Calculated properties

r2SCAN gives monoclinic Al2 B1 In1 P4 (Cm) a cell volume per atom of 19.3 A^3/atom.
optPBE-vdW gives HfV8Mo2W (P3m1) (at 5 GPa) a density of states N(E) averaged over approximately EF ± 0.4 eV of 0.816 states/eV per atom.
PET-OMat-S (machine-learned potential) gives InGa5AsSb5 (P3m1) (+1.2% uniaxial strain along [0001]) a cell volume per atom of 30.2 A^3/atom.
WC gives monoclinic Pd2 Si4 Ti1 Zr1 (Pm) a density of states N(E) averaged over approximately EF ± 0.2 eV of 0.413 states/eV per atom.
r2SCANh predicts that monoclinic Hg1 Na2 S1 Se3 Si1 (Cm) (on the lattice of Ag2HgSiSSe3) has a calculated bandgap energy of 1.86 eV.
mBEEF gives hexagonal C1 Co2 Sc1 (P6_222) a calculated bandgap energy of 0.00 eV.
HSEsol gives a freestanding sheet of In1 Si1 Te3 (+1.5% biaxial strain in its plane) an ionization potential (IP) of 5.84 eV.
PBEsol predicts that hexagonal Ni2 Sb1 Zr1 (P6_3/mmc) has an E_f of -0.62 eV atom⁻¹.
PBEsol gives In4Hf2WO12 (P1) an E_f of -2.24 eV atom⁻¹.
HSE06 gives NaBrF6 (R-3m) (remark: without LO-TO splitting) a highest-frequency Γ mode without LO–TO splitting of 602 1/cm.
r2SCAN predicts that orthorhombic Mo1 Ta4 Zr1 (Amm2) (-3% biaxial strain in the (010) plane) has a longest Ta–X distance (X = first-shell neighbor) of 3.415 angstrom and a strain component in the direction normal to (010) of 3.785 %.
LAK predicts that cubic Mg6 O8 Sn1 (Fm-3m) has a calculated direct band gap of 4.970 eV.
HSE06 predicts that Sr2TeSeV4O16 (C2/m) (at 3 GPa) has a calculated bandgap energy of 2.24 eV.
LDA predicts that Ba2Ir2Al7In (P2/m) (remark: doubtful: it includes the strain energy of another functional's geometry) has an E_f of -0.48 eV atom⁻¹.
HSE06 gives triclinic Al1 As1 Ga3 P2 Sb1 (P1) a calculated direct band gap of 1.044 eV.
HSE06 gives LuRbO2 (R-3m) (on the lattice of LuAuO2) a calculated direct band gap of 1.530 eV.
PBEsol gives orthorhombic C1 Mo2 N1 Ti2 (Imm2) (-3% biaxial strain in the (100) plane) a density of states N(E) averaged over approximately EF ± 0.2 eV of 0.826 states/eV per atom, a strain-induced change in total energy of 24.56 meV per atom and a ⟨σ∥⟩ (tension positive) of -11.06 GPa.
PBEsol predicts that cubic Cs1 F3 Ni1 (Pm-3m) has a calculated bandgap energy of 1.14 eV.
r2SCAN gives rhombohedral O3 Ru1 Ti1 (R3c) a CBM effective mass of 1.44 m_0.
HSE12s predicts that Hf2NiSi2 (C2/m) (-2.4% biaxial strain in the (001) plane) has a cell volume per atom of 15.0 A^3/atom.
r2SCAN+D3(BJ) gives trigonal Cl4 Sb4 Se3 Te1 (P3m1) a cell volume per atom of 29.4 A^3/atom.
r2SCAN predicts that cubic Mo2 O4 Zn1 (Fd-3m) (+0.75% uniaxial strain along [110]) has a density of states N(E) averaged over approximately EF ± 0.4 eV of 0.494 states/eV per atom, a strain-induced change in total energy of 0.165 meV per atom and a stress along the uniaxial loading direction (positive for tension) of 0.665 GPa.
PET-OMat-S+D3(BJ) (machine-learned potential) gives orthorhombic Ge1 O8 Sn3 (Pmmm) (+1% biaxial strain in the (010) plane) a strain-induced change in total energy of 3.388 meV per atom and a ⟨σ∥⟩ (tension positive) of 4.514 GPa.
LDA predicts that CeCu3B2 (P6/mmm) has a density of states N(E) averaged over approximately EF ± 0.2 eV of 1.107 states/eV per atom.